Calculated properties

Q: What does PET-MAD-S 1.6 (machine-learned potential) give for KLiCrO4 [I-4] (remark: without LO-TO splitting)?
A: The highest-frequency Γ mode without LO–TO splitting is 917 1/cm.